Computed values

According to DFT (PBEsol), the monoclinic Pb6S3Se2Te (100) surface (C2/m) (6.4 Å thin film) (remark: doubtful) has a work function of 4.31 eV.